Computed values

Q: What does DFT (LDA) give for GeSi$_{5}$ [P3m1]?
A: The bulk modulus is 93 GPa.

Q: What does SevenNet-l3i5 (machine-learned potential) give for LaRe$_{2}$SiC [Cmcm]?
A: The bulk modulus is 201 GPa.

Q: What does PET-OMat-S (machine-learned potential) give for ordered SbP$_{0.5}$As$_{1.5}$Ga [Pm]?
A: The bulk modulus is 16 GPa.

Q: What does rigid-ion Morse (force field) give for ordered Sn$_{0.5}$Si$_{0.5}$O$_{2}$ [Cmmm]?
A: The bulk modulus is 259 GPa.

Q: What does SevenNet-l3i5 (machine-learned potential) give for RuCoSi$_{4}$ [R$\bar{3}$m]?
A: The bulk modulus is 158 GPa.

Q: What does MACE-MPA-0 (machine-learned potential) give for Mn2Fe3Co3 [Pmm2]?
A: The bulk modulus is 135 GPa.

Q: What does MACE-MPA-0 (machine-learned potential) give for Zr$_{4}$Ti$_{2}$NbN$_{7}$ [R$\bar{3}$m]?
A: The bulk modulus is 262 GPa.

Q: What does DFT-PBEsol give for CsCl-type AgLi?
A: The bulk modulus is 52 GPa.